Computed values

[rev-vdW-DF2] gaseous In(acac)3, from the P21/c structure with 4 formula units per primitive unit cell, hypothetical, modelled on the Cr analogue's crystal packing: minimum harmonic wave number = 7 cm-1